Relaxed structures from a DFT study of an O vacancy near the interface of amorphous HfO2 on amorphous SiO2

They can include metastable forms and reference structures, such as a clean host or a free molecule. Learned potentials proposed many of the starting structures, and made any amorphous part.

A reaction's end (HHf40O149Si35, charge +1), relaxed in r2SCAN:
225
Lattice="11 0 0 0 11 0 0 0 24.3671" pbc="T T T"
O 7.045 3.686 0.088
Si 8.045 2.404 0.192
Hf 8 7.371 0.165
Hf 3.251 10.799 0.285
O 0.83 8.655 0.519
O 1.149 3.339 0.568
Hf 4.324 7.627 0.905
O 7.11 1.259 0.953
O 9.341 2.846 1.104
Hf 10.568 4.701 1.138
Hf 10.801 10.28 1.217
O 1.511 0.331 1.346
O 6.233 8.059 1.283
O 9.028 8.754 1.42
O 8.659 5.851 1.502
Hf 7.323 10.123 1.501
O 3.953 0.918 1.899
O 3.372 9.313 1.889
O 9.176 0.205 2.043
Hf 2.275 2.247 2.087
O 0.602 5.992 2.26
O 4.37 3.366 2.447
O 3.463 6.756 2.497
Hf 5.746 1.947 2.678
O 5.826 10.794 2.841
O 7.439 3.043 3.016
O 0.215 9.168 2.964
O 0.349 1.914 3.099
Hf 9.311 1.982 3.129
O 2.021 3.958 3.185
Hf 1.645 7.702 3.2
O 9.841 4.201 3.262
Hf 7.874 5.044 3.275
O 7.561 9.207 3.368
Hf 9.377 8.337 3.456
Hf 3.683 10.516 3.51
Hf 3.872 5.011 3.586
O 5.944 5.54 3.792
O 2.597 1.14 3.974
Hf 0.462 5.055 4.269
O 8.447 6.688 4.332
H 6.128 7.831 4.252
O 8.175 0.668 4.355
O 10.973 7.142 4.426
O 2.685 8.859 4.474
O 5.449 1.566 4.644
O 2.255 6.089 4.678
Hf 6.643 10.323 4.798
Hf 1.093 1.882 5.102
O 9.983 2.253 5.229
O 6.082 8.03 5.206
O 4.68 10.129 5.182
O 9.345 9.112 5.345
O 4.075 3.971 5.364
O 7.635 4.391 5.506
O 1.344 3.829 5.661
O 0.301 0.109 5.771
Hf 6.401 6.002 5.889
O 10.219 5.26 6.007
Hf 9.204 0.303 6.096
Hf 4.023 8.34 6.1
Hf 9.799 7.241 6.204
Hf 4.472 2.183 6.331
Hf 9.132 3.576 6.598
Hf 2.791 5.136 6.578
O 2.473 1.624 6.659
O 7.281 10.622 6.666
O 7.989 6.781 7.051
O 0.433 7.96 7.145
O 8.373 1.798 7.176
Hf 0.766 9.987 7.348
O 3.131 6.99 7.408
O 2.732 9.681 7.368
O 4.898 0.527 7.505
O 5.927 2.849 7.588
O 5.098 8.666 7.777
O 9.742 10.309 7.811
O 0.029 3.039 7.936
O 3.438 3.65 7.937
O 1.277 5.448 8.026
O 5.833 5.688 7.997
Hf 6.768 0.962 8.24
Hf 1.839 2.209 8.532
O 8.812 4.213 8.498
O 0.845 0.461 8.739
Hf 1.673 7.348 8.784
Hf 4.036 10.309 8.916
Hf 7.824 6.018 8.951
Hf 5.101 3.958 9.243
Hf 10.838 4.592 9.227
O 9.81 6.47 9.223
Hf 4.905 7.338 9.298
O 3.344 1.216 9.487
O 0.445 8.917 9.539
O 3.215 8.442 9.619
O 6.094 10.385 9.553
O 8.425 1.126 9.665
O 6.929 7.573 9.766
Hf 10.044 10.823 9.779
O 3.823 5.746 9.894
O 5.966 2.169 10.04
O 6.859 4.625 10.171
O 1.381 3.489 10.262
O 1.082 6.234 10.497
Hf 7.971 2.919 10.585
O 9.057 9.237 10.646
O 9.845 3.683 10.892
Hf 10.426 7.665 10.878
O 3.981 3.592 10.999
Hf 7.045 9.314 10.995
O 10.799 0.873 11.213
O 3.9 10.53 11.24
O 5.123 8.274 11.268
Hf 4.179 1.613 11.395
Hf 2.605 5.034 11.452
Hf 0.269 2.599 11.92
O 8.992 6.615 11.864
O 7.338 10.883 12.116
Si 4.189 9.254 12.191
O 2.362 1.851 12.328
O 7.828 2.434 12.441
O 0.361 7.933 12.553
O 5.417 1.525 12.897
Si 6.988 1.164 13.03
O 1.068 4.337 12.956
O 3.509 5.886 12.979
O 7.28 8.182 12.959
O 2.944 8.66 13.027
Si 8.416 7.026 13.298
O 5.242 9.704 13.376
O 0.342 1.909 13.801
Si 1.867 1.415 13.851
O 2.019 10.845 14.005
O 7.726 5.826 14.121
Si 0.077 7.625 14.107
Si 6.186 8.64 14.14
O 9.685 4.158 14.243
O 9.468 7.777 14.282
Si 0.279 4.576 14.412
Si 4.339 6.017 14.357
O 5.383 7.28 14.397
Si 2.337 9.335 14.39
O 7.431 0.881 14.553
O 5.081 4.587 14.581
O 0.47 6.159 14.609
O 2.826 2.174 14.882
O 0.983 8.66 14.94
Si 8.425 4.743 15.117
O 7.066 9.354 15.291
O 3.429 9.286 15.58
O 7.246 3.786 15.718
O 3.483 6.277 15.727
Si 7.661 10.835 15.739
O 0.744 3.915 15.805
Si 5.629 3.898 15.953
O 9.207 10.921 16.24
O 4.967 2.449 16.276
Si 3.415 2.001 16.378
O 9.135 5.46 16.377
O 0.308 1.467 16.821
O 3.102 0.51 16.888
O 6.81 0.267 17.033
Si 0.914 2.97 17.103
Si 3.367 9.94 17.061
O 5.108 4.836 17.191
Si 4.225 6.211 17.179
Si 10.018 0.679 17.43
O 2.516 2.928 17.362
O 5.327 7.375 17.419
O 4.751 9.851 17.814
Si 8.934 5.731 17.95
O 2.351 9.079 17.976
O 9.165 1.819 18.242
O 7.62 6.566 18.198
Si 6.178 10.39 18.213
O 3.122 6.488 18.333
O 0.174 3.495 18.453
O 10.198 6.565 18.487
Si 6.445 7.544 18.58
O 7.032 9.056 18.556
O 10.404 10.588 18.566
O 8.717 4.349 18.749
Si 2.6 7.871 19.041
Si 9.704 3.125 19.054
O 6.027 0.31 19.508
O 1.222 7.553 19.754
Si 10.667 7.237 19.869
O 5.896 7.138 20.055
Si 9.933 10.226 20.074
O 3.628 8.379 20.206
O 9.894 8.621 20.213
O 8.475 10.812 20.44
Si 7.066 0.547 20.698
O 9.701 2.916 20.678
O 7.237 2.135 20.831
O 10.406 6.195 21.094
Si 4.726 7.573 21.088
O 10.989 10.913 21.106
Si 8.394 2.904 21.643
O 3.955 6.298 21.726
O 6.384 -0.001 22.045
O 7.822 4.364 22.035
O 5.418 8.522 22.235
Si 0.437 0.344 22.584
O 0.985 1.885 22.613
Si 10.615 6.631 22.64
O 1 7.544 22.558
O 5.196 4.226 22.697
O 2.583 4.14 22.793
Si 3.877 5.158 22.89
Si 6.102 9.771 23.016
O 1.738 10.307 22.974
O 8.61 2.099 23.059
Si 6.684 4.635 23.168
O 9.39 7.507 23.172
Si 1.927 2.851 23.536
Si 1.62 8.671 23.495
O 6.745 6.17 23.598
O 10.737 5.391 23.687
O 10.399 10.979 23.742
O 3.198 8.613 23.836
O 7.454 9.375 23.841
O 3.037 1.861 24.201
O 5.182 10.323 24.248
O 3.929 5.933 24.307

A reaction's end (HHf40O149Si35, charge +1), relaxed in r2SCAN:
225
Lattice="11 0 0 0 11 0 0 0 24.3671" pbc="T T T"
O 7.043 3.638 0.084
Si 8.049 2.364 0.198
Hf 8.026 7.306 0.163
Hf 3.254 10.731 0.294
O 0.83 8.62 0.476
O 1.164 3.28 0.554
Hf 4.32 7.591 0.884
O 7.123 1.214 0.965
O 9.339 2.809 1.119
Hf 10.608 4.663 1.139
Hf 10.792 10.226 1.173
O 1.508 0.29 1.3
O 6.23 7.935 1.294
O 9.085 8.702 1.378
O 8.699 5.782 1.484
Hf 7.328 10.073 1.51
O 3.969 0.846 1.904
O 3.353 9.262 1.926
O 9.17 0.135 2.022
Hf 2.254 2.143 2.064
O 0.59 5.99 2.283
O 4.341 3.322 2.38
O 3.478 6.695 2.477
Hf 5.737 1.901 2.695
O 0.269 9.166 2.942
O 5.87 10.739 2.927
O 7.43 3.015 3.04
O 0.317 1.84 3.079
Hf 9.286 1.896 3.126
O 1.963 3.897 3.154
Hf 1.713 7.724 3.222
O 9.874 4.156 3.265
Hf 7.994 4.982 3.299
H 5.893 6.612 3.291
O 7.591 9.069 3.275
Hf 9.437 8.314 3.422
Hf 3.726 4.891 3.5
O 5.932 5.703 3.643
Hf 3.745 10.498 3.557
O 2.55 1.075 3.95
O 8.171 0.558 4.344
Hf 0.437 5.093 4.298
O 8.544 6.659 4.272
O 0.032 7.192 4.469
O 2.764 8.835 4.508
O 5.28 1.697 4.596
O 2.262 6.068 4.645
Hf 6.724 9.983 4.858
Hf 1.067 1.886 5.08
O 9.945 2.267 5.215
O 4.759 10.161 5.23
O 4.127 4.08 5.328
O 9.236 9.096 5.322
O 7.604 4.453 5.429
O 6.104 8.019 5.396
O 1.353 3.845 5.634
O 0.268 0.12 5.758
Hf 6.367 6.114 5.946
O 10.202 5.278 5.999
Hf 9.162 0.333 6.101
Hf 4.128 8.355 6.144
Hf 9.794 7.274 6.211
Hf 4.453 2.236 6.344
O 2.454 1.656 6.635
Hf 9.075 3.612 6.58
Hf 2.807 5.207 6.573
O 7.27 10.626 6.693
O 8.01 6.788 7.079
O 8.335 1.836 7.162
O 0.404 8.011 7.155
Hf 0.761 10.034 7.35
O 3.092 7.057 7.393
O 2.719 9.74 7.413
O 4.87 0.583 7.526
O 5.924 2.901 7.589
O 9.732 10.325 7.807
O 0.007 3.076 7.91
O 3.44 3.691 7.901
O 5.071 8.73 7.899
O 1.267 5.488 8.014
O 5.833 5.753 8.035
Hf 6.742 0.978 8.236
Hf 1.82 2.249 8.511
O 8.792 4.257 8.472
O 0.814 0.516 8.733
Hf 1.657 7.393 8.788
Hf 4.006 10.338 8.944
Hf 7.818 6.054 8.989
Hf 5.092 3.995 9.246
Hf 10.823 4.622 9.206
O 9.806 6.5 9.239
Hf 4.893 7.376 9.374
O 3.311 1.266 9.495
O 0.427 8.957 9.555
O 6.086 10.445 9.59
O 8.409 1.153 9.663
O 3.181 8.46 9.671
O 6.927 7.609 9.811
Hf 10.029 10.849 9.775
O 3.801 5.767 9.888
O 5.945 2.207 10.046
O 1.362 3.518 10.245
O 6.851 4.648 10.185
O 1.071 6.264 10.496
Hf 7.948 2.931 10.599
O 9.047 9.273 10.662
O 9.824 3.705 10.872
Hf 10.416 7.695 10.89
O 3.962 3.629 11.002
Hf 7.041 9.364 11.013
O 10.777 0.895 11.217
O 5.113 8.32 11.301
O 3.875 10.568 11.253
Hf 4.159 1.653 11.395
Hf 2.579 5.066 11.454
Hf 0.251 2.626 11.904
O 8.968 6.649 11.866
Si 4.167 9.299 12.212
O 7.337 10.914 12.159
O 2.339 1.873 12.328
O 7.81 2.463 12.459
O 0.35 7.932 12.569
O 5.396 1.558 12.9
O 1.053 4.361 12.95
O 3.492 5.921 12.975
O 7.263 8.216 12.976
O 2.919 8.694 13.033
Si 6.965 1.199 13.057
Si 8.394 7.051 13.304
O 5.218 9.743 13.4
Si 1.833 1.434 13.847
O 0.316 1.95 13.793
O 1.953 10.862 14.009
O 7.707 5.845 14.122
Si 0.058 7.627 14.122
O 9.665 4.172 14.224
Si 6.165 8.673 14.152
O 9.451 7.787 14.294
Si 0.259 4.579 14.409
Si 4.323 6.044 14.354
O 5.363 7.309 14.403
Si 2.299 9.358 14.395
O 7.383 0.925 14.59
O 5.061 4.609 14.57
O 0.45 6.16 14.627
O 2.804 2.17 14.883
O 0.961 8.662 14.956
Si 8.408 4.75 15.104
O 7.04 9.387 15.307
O 3.399 9.315 15.576
O 7.226 3.795 15.7
O 3.467 6.293 15.726
O 0.716 3.908 15.803
Si 7.647 10.862 15.755
Si 5.61 3.908 15.935
O 9.208 10.937 16.211
O 4.955 2.454 16.256
Si 3.403 2.009 16.376
O 9.126 5.441 16.374
O 0.312 1.457 16.829
O 3.098 0.526 16.912
O 6.846 0.279 17.087
Si 0.904 2.97 17.102
Si 3.365 9.954 17.061
O 5.089 4.834 17.181
Si 4.21 6.21 17.176
Si 10.013 0.669 17.422
O 2.507 2.945 17.354
O 5.315 7.369 17.426
O 4.77 9.851 17.77
Si 8.928 5.711 17.947
O 2.365 9.09 17.991
O 9.164 1.806 18.239
O 7.612 6.546 18.187
Si 6.183 10.375 18.229
O 3.108 6.484 18.331
O 0.167 3.489 18.456
O 10.194 6.545 18.48
O 10.37 10.556 18.547
Si 6.442 7.524 18.579
O 7.03 9.034 18.564
O 8.711 4.335 18.756
Si 2.598 7.869 19.042
Si 9.7 3.109 19.055
O 6.001 0.253 19.552
O 1.213 7.559 19.744
Si 10.665 7.212 19.862
O 5.897 7.109 20.054
Si 9.919 10.194 20.062
O 3.63 8.357 20.213
O 9.879 8.589 20.213
O 8.466 10.775 20.454
Si 7.054 0.5 20.728
O 9.696 2.877 20.675
O 7.228 2.088 20.856
O 10.425 6.153 21.078
Si 4.725 7.536 21.085
O 10.993 10.884 21.074
Si 8.398 2.858 21.649
O 3.954 6.255 21.712
O 7.834 4.321 22.035
O 6.387 10.952 22.088
O 5.415 8.473 22.246
O 1.022 7.493 22.532
Si 0.451 0.307 22.551
O 1.008 1.844 22.587
Si 10.64 6.577 22.627
O 5.206 4.188 22.685
O 2.601 4.087 22.785
Si 3.885 5.115 22.876
O 1.747 10.266 22.936
Si 6.108 9.707 23.039
O 8.623 2.06 23.067
Si 6.693 4.591 23.164
O 9.406 7.439 23.161
Si 1.949 2.794 23.523
Si 1.624 8.637 23.458
O 6.76 6.126 23.585
O 10.783 5.346 23.684
O 10.408 10.948 23.707
O 3.199 8.592 23.827
O 7.459 9.3 23.857
O 3.051 1.795 24.195
O 3.927 5.898 24.29
O 5.204 10.229 24.303

A reaction's end (HHf40O149Si35, charge +1), relaxed in r2SCAN:
225
Lattice="11 0 0 0 11 0 0 0 24.3671" pbc="T T T"
O 7.049 3.663 0.088
Hf 8.01 7.355 0.146
Si 8.042 2.375 0.192
Hf 3.255 10.748 0.293
O 0.84 8.629 0.504
O 1.153 3.308 0.565
Hf 4.331 7.588 0.919
O 7.108 1.231 0.952
O 9.335 2.822 1.106
Hf 10.564 4.672 1.132
O 6.237 8.034 1.232
Hf 10.796 10.241 1.203
O 1.514 0.294 1.33
O 9.068 8.736 1.375
O 8.675 5.858 1.518
Hf 7.321 10.099 1.495
O 3.967 0.865 1.906
O 3.375 9.272 1.917
O 9.169 0.171 2.021
Hf 2.261 2.181 2.07
O 0.616 5.955 2.26
O 4.329 3.337 2.373
O 3.457 6.697 2.501
Hf 5.727 1.921 2.691
O 5.856 10.768 2.932
O 7.434 3.001 3.022
O 0.231 9.133 2.958
O 0.32 1.864 3.084
Hf 9.284 1.923 3.13
O 2.002 3.886 3.209
Hf 1.687 7.692 3.225
O 9.835 4.175 3.254
Hf 7.853 5 3.273
O 7.579 9.105 3.279
Hf 9.383 8.271 3.403
Hf 3.844 4.921 3.538
Hf 3.731 10.5 3.531
O 5.918 5.489 3.764
O 2.555 1.069 3.954
Hf 0.436 5.038 4.24
O 8.171 0.572 4.351
O 8.393 6.664 4.351
O 10.971 7.12 4.406
O 2.756 8.825 4.501
O 5.288 1.742 4.606
O 2.26 6.055 4.679
Hf 6.706 10.036 4.843
Hf 1.067 1.847 5.076
O 9.959 2.242 5.223
O 4.724 10.204 5.234
O 9.274 9.079 5.301
O 4.057 4.109 5.417
O 6.11 8.115 5.445
O 7.676 4.429 5.472
H 4.541 6.489 5.642
O 1.293 3.808 5.662
O 0.279 0.09 5.762
Hf 6.491 6.163 5.773
O 10.239 5.27 5.997
Hf 9.169 0.316 6.094
Hf 4.112 8.431 6.15
Hf 9.833 7.256 6.192
Hf 4.439 2.239 6.345
Hf 9.124 3.598 6.59
Hf 2.64 5.116 6.596
O 2.443 1.648 6.651
O 7.27 10.632 6.691
O 8.058 6.779 7.045
O 0.463 7.97 7.128
O 8.349 1.825 7.164
O 3.141 6.977 7.352
O 2.75 9.723 7.372
Hf 0.769 9.997 7.353
O 4.869 0.587 7.535
O 5.907 2.902 7.587
O 9.742 10.298 7.802
O 3.39 3.672 7.937
O 5.073 8.747 7.898
O 0.002 3.061 7.958
O 1.237 5.458 8.046
O 5.827 5.785 7.964
Hf 6.747 0.987 8.225
Hf 1.81 2.223 8.541
O 8.785 4.229 8.5
O 0.827 0.474 8.735
Hf 1.701 7.364 8.792
Hf 7.803 6.046 8.928
Hf 4.029 10.339 8.959
Hf 5.081 4.003 9.22
O 9.79 6.479 9.249
Hf 10.793 4.603 9.26
Hf 4.915 7.359 9.339
O 3.313 1.253 9.509
O 0.457 8.913 9.516
O 3.199 8.457 9.643
O 6.096 10.448 9.587
O 8.415 1.167 9.66
O 6.944 7.603 9.787
Hf 10.018 10.865 9.763
O 3.781 5.779 9.874
O 5.945 2.216 10.037
O 6.824 4.669 10.158
O 1.356 3.507 10.274
O 1.072 6.258 10.497
Hf 7.932 2.953 10.581
O 9.063 9.274 10.641
O 9.816 3.7 10.909
Hf 10.425 7.691 10.875
O 3.971 3.633 10.992
Hf 7.053 9.351 11.004
O 10.806 0.891 11.198
O 5.125 8.313 11.279
O 3.888 10.561 11.25
Hf 4.166 1.658 11.397
Hf 2.583 5.054 11.457
Hf 0.246 2.613 11.931
O 9 6.646 11.88
O 7.355 10.909 12.138
Si 4.186 9.288 12.203
O 2.352 1.883 12.336
O 7.808 2.465 12.44
O 0.358 7.961 12.554
O 5.409 1.543 12.895
Si 6.981 1.192 13.04
O 1.06 4.353 12.959
O 3.502 5.909 12.974
O 7.278 8.209 12.965
O 2.945 8.679 13.031
Si 8.417 7.055 13.309
O 5.241 9.736 13.385
O 0.33 1.917 13.806
Si 1.858 1.431 13.854
O 2.014 10.862 13.999
O 7.728 5.854 14.132
Si 0.073 7.649 14.108
Si 6.183 8.665 14.144
O 9.68 4.172 14.234
O 9.467 7.808 14.294
Si 0.271 4.596 14.414
Si 4.335 6.039 14.352
O 5.377 7.304 14.393
Si 2.333 9.354 14.393
O 7.416 0.915 14.567
O 5.076 4.607 14.572
O 0.46 6.178 14.607
O 2.817 2.184 14.888
O 0.983 8.676 14.945
Si 8.422 4.755 15.113
O 7.061 9.38 15.295
O 3.426 9.307 15.58
O 7.239 3.799 15.706
O 3.48 6.295 15.722
Si 7.662 10.858 15.743
O 0.737 3.929 15.805
Si 5.622 3.912 15.942
O 9.214 10.94 16.224
O 4.965 2.46 16.266
Si 3.413 2.014 16.382
O 9.141 5.448 16.38
O 0.315 1.476 16.824
O 3.103 0.526 16.901
O 6.832 0.279 17.053
Si 0.914 2.984 17.103
Si 3.372 9.955 17.064
O 5.101 4.844 17.183
Si 4.219 6.219 17.175
Si 10.022 0.686 17.427
O 2.516 2.947 17.362
O 5.322 7.38 17.423
O 4.765 9.859 17.795
Si 8.935 5.727 17.951
O 2.364 9.091 17.984
O 9.169 1.825 18.239
O 7.617 6.562 18.184
Si 6.188 10.39 18.217
O 3.114 6.491 18.328
O 0.175 3.505 18.454
O 10.2 6.564 18.481
Si 6.447 7.539 18.579
O 7.035 9.051 18.559
O 10.395 10.586 18.558
O 8.719 4.352 18.762
Si 2.603 7.875 19.042
Si 9.708 3.126 19.057
O 6.024 0.296 19.52
O 1.221 7.565 19.75
Si 10.669 7.232 19.864
O 5.902 7.125 20.054
Si 9.934 10.217 20.069
O 3.635 8.367 20.21
O 9.888 8.612 20.207
O 8.479 10.804 20.446
Si 7.067 0.535 20.706
O 9.711 2.899 20.678
O 7.243 2.123 20.833
O 10.419 6.179 21.081
Si 4.733 7.558 21.09
O 0.003 10.893 21.094
Si 8.406 2.881 21.645
O 3.965 6.28 21.73
O 7.842 4.342 22.037
O 6.382 10.991 22.054
O 5.425 8.511 22.234
Si 0.459 0.314 22.573
O 1.009 1.855 22.603
Si 10.626 6.604 22.631
O 1.022 7.501 22.555
O 5.21 4.203 22.683
O 2.601 4.109 22.798
Si 3.892 5.133 22.887
Si 6.11 9.756 23.02
O 1.758 10.271 22.959
O 8.614 2.072 23.06
Si 6.696 4.61 23.163
O 9.402 7.487 23.151
Si 1.942 2.819 23.537
Si 1.635 8.637 23.485
O 6.762 6.145 23.585
O 10.733 5.363 23.681
O 10.419 10.954 23.729
O 3.212 8.584 23.849
O 7.471 9.364 23.83
O 3.04 1.822 24.215
O 3.947 5.902 24.308
O 5.197 10.303 24.264

A reaction's end (HHf40O149Si35, charge +1), relaxed in r2SCAN:
225
Lattice="11 0 0 0 11 0 0 0 24.3671" pbc="T T T"
O 7.023 3.666 0.078
Si 8.016 2.383 0.199
Hf 8 7.343 0.165
Hf 3.255 10.8 0.289
O 1.156 3.305 0.544
O 0.927 8.578 0.656
Hf 4.356 7.546 0.886
O 7.075 1.238 0.956
O 9.32 2.839 1.099
Hf 10.552 4.663 1.109
Hf 10.736 10.316 1.17
O 1.469 0.343 1.277
O 6.246 8.036 1.251
O 9.059 8.762 1.37
O 8.675 5.835 1.482
Hf 7.277 10.1 1.485
O 3.921 0.862 1.921
O 3.278 9.256 1.875
O 9.159 0.231 1.983
Hf 2.256 2.234 2.105
O 0.611 6.048 2.155
O 4.356 3.318 2.442
O 3.43 6.691 2.435
Hf 5.737 1.899 2.729
Hf 1.566 7.867 2.744
O 5.783 10.734 2.895
O 7.442 3.017 3.015
O 0.166 9.314 2.953
O 0.342 1.926 3.088
Hf 9.289 1.958 3.139
O 2.012 4.005 3.145
O 9.874 4.214 3.232
Hf 7.876 5.023 3.293
O 7.565 9.168 3.29
Hf 9.367 8.352 3.423
Hf 3.639 10.453 3.527
Hf 3.917 4.972 3.564
O 5.948 5.517 3.739
O 2.545 1.087 3.968
Hf 0.451 5.116 4.205
O 8.163 0.597 4.323
O 8.445 6.707 4.307
O 0.018 7.18 4.306
O 2.686 8.659 4.37
O 5.394 1.641 4.654
O 2.307 6.08 4.745
H 2.443 7.06 4.805
Hf 6.63 10.097 4.831
Hf 1.07 1.903 5.108
O 9.957 2.264 5.206
O 4.627 10.167 5.207
O 9.297 9.119 5.308
O 4.029 3.974 5.357
O 7.684 4.449 5.442
O 6.111 8.128 5.406
O 1.34 3.877 5.612
O 0.275 0.129 5.766
Hf 6.427 6.185 5.78
O 10.247 5.289 5.936
Hf 9.161 0.323 6.079
Hf 9.818 7.258 6.147
Hf 4.145 8.368 6.152
Hf 4.463 2.192 6.35
Hf 9.119 3.614 6.571
O 2.447 1.657 6.657
Hf 2.785 5.095 6.653
O 7.254 10.645 6.663
O 8.061 6.794 7.043
O 0.425 7.973 7.116
O 8.354 1.834 7.154
O 3.093 7.006 7.34
Hf 0.748 9.998 7.337
O 2.714 9.701 7.41
O 4.875 0.544 7.54
O 5.923 2.871 7.595
O 9.723 10.317 7.797
O 0.036 3.064 7.919
O 5.079 8.703 7.894
O 3.44 3.64 7.965
O 1.272 5.456 8.043
O 5.844 5.756 8.009
Hf 6.757 0.973 8.236
Hf 1.818 2.202 8.549
O 8.821 4.242 8.47
O 0.817 0.471 8.733
Hf 1.681 7.375 8.771
Hf 7.824 6.039 8.922
Hf 4.018 10.306 8.958
Hf 5.121 3.984 9.249
Hf 10.824 4.601 9.238
O 9.811 6.467 9.268
Hf 4.93 7.338 9.365
O 3.317 1.219 9.513
O 0.439 8.923 9.519
O 6.103 10.418 9.586
O 8.42 1.145 9.657
O 3.205 8.42 9.657
O 6.959 7.58 9.809
Hf 10.03 10.835 9.765
O 3.822 5.743 9.885
O 5.96 2.189 10.05
O 6.876 4.637 10.168
O 1.374 3.494 10.268
O 1.098 6.255 10.501
Hf 7.961 2.924 10.598
O 9.068 9.253 10.656
O 9.837 3.682 10.891
Hf 10.438 7.676 10.889
O 3.984 3.608 11.007
Hf 7.06 9.337 11.009
O 10.795 0.883 11.202
O 5.136 8.291 11.299
O 3.894 10.537 11.258
Hf 4.175 1.633 11.397
Hf 2.597 5.044 11.454
Hf 0.263 2.6 11.924
O 9.023 6.632 11.904
O 7.358 10.898 12.143
Si 4.195 9.27 12.215
O 2.357 1.857 12.335
O 7.819 2.452 12.457
O 0.37 7.961 12.569
O 5.411 1.53 12.901
Si 6.982 1.178 13.046
O 1.068 4.341 12.958
O 3.51 5.899 12.977
O 7.292 8.2 12.978
O 2.955 8.665 13.049
Si 8.431 7.049 13.326
O 5.248 9.725 13.397
O 0.337 1.911 13.805
Si 1.862 1.417 13.856
O 2.012 10.848 14.016
O 7.736 5.85 14.148
Si 0.084 7.64 14.119
O 9.685 4.161 14.24
Si 6.192 8.654 14.151
O 9.479 7.802 14.314
Si 0.278 4.582 14.412
Si 4.341 6.03 14.354
O 5.385 7.293 14.399
Si 2.341 9.341 14.407
O 7.41 0.903 14.575
O 5.082 4.599 14.579
O 0.467 6.164 14.608
O 2.822 2.173 14.889
O 0.998 8.657 14.966
Si 8.43 4.744 15.12
O 7.066 9.366 15.308
O 3.437 9.301 15.593
O 7.246 3.791 15.717
O 3.487 6.288 15.726
Si 7.662 10.848 15.747
O 0.741 3.92 15.808
Si 5.629 3.905 15.948
O 9.215 10.94 16.224
O 4.971 2.454 16.271
Si 3.419 2.009 16.382
O 9.15 5.434 16.39
O 0.319 1.47 16.828
O 3.114 0.523 16.91
O 6.833 0.268 17.059
Si 0.92 2.977 17.105
Si 3.377 9.952 17.073
O 5.105 4.837 17.19
Si 4.228 6.216 17.177
Si 10.023 0.684 17.424
O 2.522 2.941 17.363
O 5.338 7.371 17.425
O 4.765 9.85 17.817
Si 8.951 5.72 17.958
O 2.358 9.094 17.99
O 9.176 1.82 18.249
O 7.639 6.562 18.202
Si 6.192 10.382 18.225
O 3.122 6.497 18.33
O 0.185 3.495 18.463
O 10.223 6.556 18.477
O 10.389 10.573 18.548
Si 6.458 7.531 18.584
O 7.042 9.045 18.572
O 8.735 4.351 18.78
Si 2.607 7.878 19.044
Si 9.719 3.119 19.068
O 6.042 0.293 19.526
O 1.233 7.566 19.773
Si 10.679 7.231 19.859
O 5.904 7.115 20.056
Si 9.942 10.208 20.06
O 3.642 8.376 20.207
O 9.886 8.604 20.201
O 8.501 10.81 20.47
Si 7.08 0.534 20.714
O 9.72 2.89 20.691
O 7.248 2.123 20.842
O 10.424 6.181 21.078
Si 4.732 7.554 21.083
O 0.049 10.865 21.063
Si 8.411 2.882 21.655
O 3.948 6.278 21.711
O 7.855 4.349 22.044
O 6.38 10.989 22.056
O 5.421 8.503 22.233
Si 0.453 0.277 22.556
O 1.01 1.812 22.617
O 5.218 4.201 22.634
Si 10.592 6.586 22.632
O 0.978 7.499 22.637
O 2.596 4.092 22.766
Si 3.891 5.113 22.851
Si 6.103 9.751 23.015
O 1.724 10.226 23.023
O 8.602 2.071 23.073
Si 6.691 4.616 23.151
O 9.379 7.476 23.157
Si 1.946 2.806 23.524
O 10.696 5.322 23.648
O 6.74 6.151 23.586
Si 1.646 8.602 23.557
O 10.364 10.888 23.658
O 3.226 8.537 23.838
O 7.458 9.36 23.831
O 3.074 1.832 24.181
O 3.962 5.866 24.28
O 5.184 10.289 24.264
